Q: What does DFT-PBEsol give for tetragonal ZrTiN2 (No. 123)?
A: The density of states within about 0.2 eV of the Fermi energy is 0.410 states/eV per atom and the mean magnitude of the group velocity on the Fermi surface is 7.364 10⁵ m/s.

Task: estimate the DFT-PBE result for rhombohedral VAlO3 (No. 148) (under biaxial strain of -3% in the (0001) plane).
Answer: density of states within about 0.2 eV of the Fermi energy 0.455 states/eV per atom, degree of spin polarisation around EF 87.23 % and highest spin magnetic moment among all atomic sites 1.569 μB

Q: What does DFT (r2SCAN) give for hexagonal Hf3Co3Ge2Si (No. 174) (fixed Ti3Co3Ge2Si cell)?
A: The density of states within about 0.2 eV of the Fermi energy is 0.553 states/eV per atom.

Q: What does DFT (r2SCAN) give for hexagonal PtPdSi (No. 194)?
A: The density of states within about 0.2 eV of the Fermi energy is 0.507 states/eV per atom.

Q: What does DFT-PBE give for monoclinic C2GeSi (No. 12)?
A: The density of states within about 0.2 eV of the Fermi energy is 0.153 states/eV per atom.

Task: estimate the SCAN result for hexagonal Au2AlSn (No. 187) (-0.75% axial strain in the [0001] direction).
Answer: density of states within about 0.2 eV of the Fermi energy 0.266 states/eV per atom, mean magnitude of the group velocity on the Fermi surface 11.42 10⁵ m/s, total energy per atom referenced to zero strain 0.638 meV/atom and uniaxial stress σ (positive in tension) -1.160 GPa

Task: estimate the DFT (r2SCAN) result for hexagonal TaNb2P3 (No. 187).
Answer: density of states within about 0.2 eV of the Fermi energy 0.171 states/eV per atom

Q: What does LAK give for WVN2 (P63/mmc) (+1.2% uniaxial strain along [11-20])?
A: The density of states within about 0.2 eV of the Fermi energy is 0.256 states/eV per atom.